Calculated properties

reduced-density amorphous InGaZnO4 (ρ = 5.24 g cm⁻³), Ga atom (bonded to 4 O; 3.69 Å from the defect) at an O vacancy (charge 0; the missing O was bonded to 1 In and 2 Zn; nearest metals In at 1.7 Å, Zn at 1.7 Å, Zn at 2.9 Å, Ga at 3.1 Å and Ga at 3.3 Å) / DFT-r2SCAN (remark: such values missed their lab check; a learned potential made the glass) / ⁷¹Ga quadrupole coupling C_Q (eQV_zz/h) 19.2 MHz / ηQ 0.44